DFT results

Crystal; Functional; Eg (HSE06) [eV]
rhombohedral CsGeBr₃; HSE; 1.89